Calculations on rhombohedral Sc<sub>3</sub>CoO<sub>6</sub> (space group No. 148) (temperature: 300) with Boltzmann equation in PET-MAD, on a structure that the potential relaxed and DFT didn't yield an average κ<sub>L</sub> at room temperature (MLIP, BTE) of 17.12 W m⁻¹ K⁻¹, a lattice contribution to the thermal conductivity at room temperature, maximum over all directions (Boltzmann transport, machine-learnt potential) of 17.73 W m⁻¹ K⁻¹, a κ<sub>L</sub> along the lowest-κ direction at room temperature (MLIP, BTE) of 15.88 W m⁻¹ K⁻¹, a MLIP-based Boltzmann-transport lattice thermal conductivity anisotropy (highest/lowest direction) at room temperature of 1.12, an average lattice thermal conductivity without isotope scattering at room temperature from the Boltzmann transport equation with a machine-learned interatomic potential of 17.12 W m⁻¹ K⁻¹ and an average phonon linewidth-to-frequency ratio at room temperature from the Boltzmann transport equation with a machine-learned interatomic potential of 0.96 %. With Boltzmann equation in PET-MAD, on a structure that the potential relaxed and DFT didn't, we obtain for BaMgNi2O6 (space group P-31m) (temperature: 300) an average κ<sub>L</sub> at room temperature (MLIP, BTE) of 18.13 W m⁻¹ K⁻¹, a lattice contribution to the thermal conductivity at room temperature, maximum over all directions (Boltzmann transport, machine-learnt potential) of 24.44 W m⁻¹ K⁻¹, a κ<sub>L</sub> along the lowest-κ direction at room temperature (MLIP, BTE) of 5.52 W m⁻¹ K⁻¹, a MLIP-based Boltzmann-transport lattice thermal conductivity anisotropy (highest/lowest direction) at room temperature of 4.43, an average lattice thermal conductivity without isotope scattering at room temperature from the Boltzmann transport equation with a machine-learned interatomic potential of 19.34 W m⁻¹ K⁻¹ and an average phonon linewidth-to-frequency ratio at room temperature from the Boltzmann transport equation with a machine-learned interatomic potential of 0.74 %. Calculations on rhombohedral MoAlO<sub>3</sub> (space group No. 160) (temperature: 300) with Boltzmann equation in PET-OMat, on a structure that the potential relaxed and DFT didn't (remark: without scattering by spins) yield an average κ<sub>L</sub> at room temperature (MLIP, BTE) of 52.83 W m⁻¹ K⁻¹, a lattice contribution to the thermal conductivity at room temperature, maximum over all directions (Boltzmann transport, machine-learnt potential) of 60.77 W m⁻¹ K⁻¹, a κ<sub>L</sub> along the lowest-κ direction at room temperature (MLIP, BTE) of 36.95 W m⁻¹ K⁻¹, a MLIP-based Boltzmann-transport lattice thermal conductivity anisotropy (highest/lowest direction) at room temperature of 1.64, an average lattice thermal conductivity without isotope scattering at room temperature from the Boltzmann transport equation with a machine-learned interatomic potential of 56.47 W m⁻¹ K⁻¹ and a phonon thermal conductivity along a at room temperature from the BTE with MLIP force constants of 60.77 W m⁻¹ K⁻¹. With Boltzmann equation in PET-MAD, on a structure that the potential relaxed and DFT didn't, we obtain for tetragonal Al2BiSb (space group P-4m2, No. 115) (temperature: 300) an average κ<sub>L</sub> at room temperature (MLIP, BTE) of 23.08 W m⁻¹ K⁻¹, a lattice contribution to the thermal conductivity at room temperature, maximum over all directions (Boltzmann transport, machine-learnt potential) of 24.30 W m⁻¹ K⁻¹, a κ<sub>L</sub> along the lowest-κ direction at room temperature (MLIP, BTE) of 20.64 W m⁻¹ K⁻¹, a MLIP-based Boltzmann-transport lattice thermal conductivity anisotropy (highest/lowest direction) at room temperature of 1.18, an average lattice thermal conductivity without isotope scattering at room temperature from the Boltzmann transport equation with a machine-learned interatomic potential of 23.28 W m⁻¹ K⁻¹ and an average phonon linewidth-to-frequency ratio at room temperature from the Boltzmann transport equation with a machine-learned interatomic potential of 0.27 %. With Boltzmann equation in PET-MAD, on a structure that the potential relaxed and DFT didn't, we obtain for Cu2MgO4 (space group P2/m) (temperature: 300) an average κ<sub>L</sub> at room temperature (MLIP, BTE) of 19.34 W m⁻¹ K⁻¹, a lattice contribution to the thermal conductivity at room temperature, maximum over all directions (Boltzmann transport, machine-learnt potential) of 45.55 W m⁻¹ K⁻¹, a κ<sub>L</sub> along the lowest-κ direction at room temperature (MLIP, BTE) of 5.40 W m⁻¹ K⁻¹, a MLIP-based Boltzmann-transport lattice thermal conductivity anisotropy (highest/lowest direction) at room temperature of 8.43, an average lattice thermal conductivity without isotope scattering at room temperature from the Boltzmann transport equation with a machine-learned interatomic potential of 19.63 W m⁻¹ K⁻¹ and an average phonon linewidth-to-frequency ratio at room temperature from the Boltzmann transport equation with a machine-learned interatomic potential of 1.72 %. With Boltzmann equation in PET-MAD, on a structure that the potential relaxed and DFT didn't, we obtain for Zn2GeAsTe2I (space group Pm) (temperature: 300) an average κ<sub>L</sub> at room temperature (MLIP, BTE) of 4.27 W m⁻¹ K⁻¹, a lattice contribution to the thermal conductivity at room temperature, maximum over all directions (Boltzmann transport, machine-learnt potential) of 5.92 W m⁻¹ K⁻¹, a κ<sub>L</sub> along the lowest-κ direction at room temperature (MLIP, BTE) of 3.38 W m⁻¹ K⁻¹, a MLIP-based Boltzmann-transport lattice thermal conductivity anisotropy (highest/lowest direction) at room temperature of 1.75, an average lattice thermal conductivity without isotope scattering at room temperature from the Boltzmann transport equation with a machine-learned interatomic potential of 4.37 W m⁻¹ K⁻¹ and an average phonon linewidth-to-frequency ratio at room temperature from the Boltzmann transport equation with a machine-learned interatomic potential of 1.00 %. With Boltzmann equation in PET-OMat, on a structure that the potential relaxed and DFT didn't, we obtain for trigonal MnCaTeO<sub>6</sub> (space group No. 149) (temperature: 300) an average κ<sub>L</sub> at room temperature (MLIP, BTE) of 8.53 W m⁻¹ K⁻¹, a lattice contribution to the thermal conductivity at room temperature, maximum over all directions (Boltzmann transport, machine-learnt potential) of 10.82 W m⁻¹ K⁻¹, a κ<sub>L</sub> along the lowest-κ direction at room temperature (MLIP, BTE) of 3.95 W m⁻¹ K⁻¹, a MLIP-based Boltzmann-transport lattice thermal conductivity anisotropy (highest/lowest direction) at room temperature of 2.74, an average lattice thermal conductivity without isotope scattering at room temperature from the Boltzmann transport equation with a machine-learned interatomic potential of 8.66 W m⁻¹ K⁻¹ and an average phonon linewidth-to-frequency ratio at room temperature from the Boltzmann transport equation with a machine-learned interatomic potential of 1.00 %. With Boltzmann equation in PET-MAD, on a structure that the potential relaxed and DFT didn't, we obtain for beta-K2SO4-type barium orthosilicate (temperature: 300) an average κ<sub>L</sub> at room temperature (MLIP, BTE) of 0.90 W m⁻¹ K⁻¹, a lattice contribution to the thermal conductivity at room temperature, maximum over all directions (Boltzmann transport, machine-learnt potential) of 1.09 W m⁻¹ K⁻¹, a κ<sub>L</sub> along the lowest-κ direction at room temperature (MLIP, BTE) of 0.63 W m⁻¹ K⁻¹, a MLIP-based Boltzmann-transport lattice thermal conductivity anisotropy (highest/lowest direction) at room temperature of 1.73, an average lattice thermal conductivity without isotope scattering at room temperature from the Boltzmann transport equation with a machine-learned interatomic potential of 0.90 W m⁻¹ K⁻¹ and an average phonon linewidth-to-frequency ratio at room temperature from the Boltzmann transport equation with a machine-learned interatomic potential of 5.98 %.